Computed values

Formula	Functional	Remark	Result
β-Al0.5In0.25Ga1.25O3–β-Ga2O3 heterointerface, (001) orientation, at the in-plane lattice constant of β-Ga2O3	a dielectric-dependent hybrid+SOC	this method failed a lab check: barrier for holes	VBM of the first layer relative to the second layer 0.067 eV
KNbO3–KTa0.5Nb0.5O3 heterointerface, (001) orientation, at the in-plane lattice constant of SrTiO3	a dielectric-dependent hybrid+SOC	-	VBM of the first layer relative to the second layer 0.091 eV; theoretical band gap Eg of the first layer 2.983 eV; theoretical band gap Eg of the second layer 3.378 eV
In0.0625Al0.125Ga0.8125N–In0.0625Al0.3125Ga0.625N heterointerface, (0001) orientation, at the in-plane lattice constant of GaN	HSE06+SOC	this method failed a lab check: barrier for holes	VBM of the first layer relative to the second layer 0.092 eV
PbHfO3/SrSnO3 on SrSnO3(001)	a dielectric-dependent hybrid+SOC	-	VBM of the first layer relative to the second layer 1.436 eV; theoretical band gap Eg of the first layer 3.458 eV; theoretical band gap Eg of the second layer 4.281 eV
β-Ga2O3–β-Al0.75In0.25GaO3 heterointerface, (001) orientation, at the in-plane lattice constant of β-Ga2O3	a dielectric-dependent hybrid+SOC	this method failed a lab check: barrier for holes	VBM of the first layer relative to the second layer 0.013 eV
Zn0.25Mg0.75Se0.875Te0.125–InP heterointerface, (110) orientation, at the in-plane lattice constant of InP	HSE06+SOC	-	VBM of the first layer relative to the second layer -0.759 eV; theoretical band gap Eg of the first layer 2.762 eV; theoretical band gap Eg of the second layer 1.384 eV
GaP0.5625Sb0.4375–Ge0.96875Sn0.03125 heterointerface, (110) orientation, at the in-plane lattice constant of Ge	HSE06+SOC	-	VBM of the first layer relative to the second layer -0.346 eV; theoretical band gap Eg of the first layer 1.207 eV; theoretical band gap Eg of the second layer 0.579 eV
Sr0.5Pb0.5TiO3–YLuO3 heterointerface, (001) orientation, at the in-plane lattice constant of KTaO3	a dielectric-dependent hybrid+SOC	-	VBM of the first layer relative to the second layer 0.674 eV; theoretical band gap Eg of the first layer 2.618 eV; theoretical band gap Eg of the second layer 6.344 eV
Ge–Zn0.8125Mg0.1875Se heterointerface, (110) orientation, at the in-plane lattice constant of Ge	HSE06+SOC	-	VBM of the first layer relative to the second layer 1.687 eV; theoretical band gap Eg of the first layer 0.716 eV; theoretical band gap Eg of the second layer 2.498 eV
Hg0.3125Zn0.5Cd0.1875S0.875Te0.125–AlAs0.6875P0.1875Sb0.125 heterointerface, (110) orientation, at the in-plane lattice constant of GaAs	HSE06+SOC	-	VBM of the first layer relative to the second layer -0.586 eV; theoretical band gap Eg of the first layer 1.443 eV; theoretical band gap Eg of the second layer 1.666 eV
β-Ga2O3–β-AlGaO3 heterointerface, (−201) orientation, at the in-plane lattice constant of β-Al0.25Ga1.75O3	a dielectric-dependent hybrid+SOC	this method failed a lab check: barrier for holes	VBM of the first layer relative to the second layer 0.169 eV
K0.5Ag0.5SbO3–KTa0.25Nb0.75O3 heterointerface, (001) orientation, at the in-plane lattice constant of K0.5Ag0.5SbO3	a dielectric-dependent hybrid+SOC	-	VBM of the first layer relative to the second layer 0.495 eV; theoretical band gap Eg of the first layer 1.126 eV; theoretical band gap Eg of the second layer 3.087 eV